Simulation summary

We ran DFT-r2SCAN on Cl-doped Σ7 (21-30)[0001] symmetric tilt grain boundary of hcp Ru (one solute atom per 0.61 nm²) (remark: not checked against measurements; the host has moments that may be an artifact) and found that its free-surface segregation energy from a substitutional site in bulk Ru (negative if bound) (solute left where the cleavage finds it) is -6.60 eV. We ran PBEsol at r²SCAN's lattice on the Hf–C complex (HfAl–CO) in alpha-Al2O3 (space group R-3c) (charge -1, C1 symmetry, local vibrational mode: the 2nd highest of 2) (remark: its lab check passed, but had no case like this) and found that its harmonic wavenumber is 917 cm-1.